Calculated properties

With r2SCAN, we obtain for Ca3Zr5O13 [P-1] a net magnetic moment μ of 0.00 Bohr magnetons per atom.

With r2SCAN, we obtain for TaMoB2 [Amm2] a net magnetic moment μ of 0.00 Bohr magnetons per atom.

Calculations on Ag5Al25Se2S38 [C2] with HSE06 yield a net magnetic moment μ of 0.00 Bohr magnetons per atom.

Calculations on MgNiSi [Pnma] with r2SCAN yield a net magnetic moment μ of 0.00 Bohr magnetons per atom.

Calculations on Zn4Be12Se15 [I-43m] with r2SCAN+rVV10 yield a net magnetic moment μ of 0.00 Bohr magnetons per atom.

With r2SCAN+U, we obtain for Cu5AuGe5BO18 [P1] a net magnetic moment μ of 0.00 Bohr magnetons per atom.

Calculations on Yb4Mg2Sb2S3 [P-3m1] with r2SCAN+rVV10 yield a net magnetic moment μ of 0.00 Bohr magnetons per atom.

Calculations on BaAc5Sb2Te4 [P4/mmm] with r2SCAN+rVV10 yield a net magnetic moment μ of 0.00 Bohr magnetons per atom.

Calculations on CsLa3Ni8Ge8 [P2/c] with r2SCAN yield a net magnetic moment μ of 0.00 Bohr magnetons per atom.

With r2SCAN, we obtain for MgHfO3 [Pnma] a net magnetic moment μ of 0.00 Bohr magnetons per atom.

With HSEsol, we obtain for Cd12Zn3InNTe15 [R3m] a net magnetic moment μ of 0.00 Bohr magnetons per atom.

Calculations on ErPt [Pnma] with r2SCAN (remark: 4f moments left out) yield a net magnetic moment μ of 0.00 Bohr magnetons per atom.

With HSE06, we obtain for Cd3WN4 [Pmn21] a net magnetic moment μ of 0.00 Bohr magnetons per atom.

With r2SCAN, we obtain for Ca36SnN12Te17 [C2] a net magnetic moment μ of 0.00 Bohr magnetons per atom.

Calculations on NiCu2Sn3 [P63/mmc] with LDA yield a net magnetic moment μ of 0.00 Bohr magnetons per atom.

With r2SCANh, we obtain for CuZn7Ge7TaO24 [P1] a net magnetic moment μ of 0.00 Bohr magnetons per atom.

With r2SCAN+rVV10, we obtain for WReON3H2 [Pm] a net magnetic moment μ of 0.00 Bohr magnetons per atom.

With r2SCAN, we obtain for CuSiP2 [I-42d] a net magnetic moment μ of 0.00 Bohr magnetons per atom.

With r2SCAN, we obtain for Nb3C2As [P63/mmc] a net magnetic moment μ of 0.00 Bohr magnetons per atom.

Calculations on NiMo17S36 [Amm2] with HSE06+D3 (remark: the magnetic order is undecided) yield a net magnetic moment μ of 0.07 Bohr magnetons per atom.

With r2SCAN+U+rVV10, we obtain for Ni5O8 [R-3m] a net magnetic moment μ of 0.00 Bohr magnetons per atom.

Calculations on Na2SnSe2S [C2/m] with r2SCAN yield a net magnetic moment μ of 0.00 Bohr magnetons per atom.

With r2SCAN+rVV10, we obtain for Cs2PbC14Bi6 [P-3] a net magnetic moment μ of 0.00 Bohr magnetons per atom.

Calculations on Ag5MgBeAl5Te12 [P1] with HSEsol yield a net magnetic moment μ of 0.00 Bohr magnetons per atom.

With r2SCAN, we obtain for Mg2Ir2B [P4/mbm] a net magnetic moment μ of 0.00 Bohr magnetons per atom.

With r2SCAN+rVV10, we obtain for MgInAlTe4 [I-4] a net magnetic moment μ of 0.00 Bohr magnetons per atom.

With r2SCAN, we obtain for Li12O4ICl3 [Im-3m] a net magnetic moment μ of 0.00 Bohr magnetons per atom.

With r2SCAN+rVV10, we obtain for Tl2CaCdF6 [Pmma] a net magnetic moment μ of 0.00 Bohr magnetons per atom.

With r2SCAN+rVV10, we obtain for Ga18Se17 [C2/m] a net magnetic moment μ of 0.00 Bohr magnetons per atom.

Calculations on BiInTeO6 [P312] with r2SCAN yield a net magnetic moment μ of 0.00 Bohr magnetons per atom.

Calculations on Ti3(AsO4)4 [Fd-3] with HSE06 yield a net magnetic moment μ of 0.00 Bohr magnetons per atom.

With r2SCAN, we obtain for Ga(OH)2Cl [C2/c] a net magnetic moment μ of 0.00 Bohr magnetons per atom.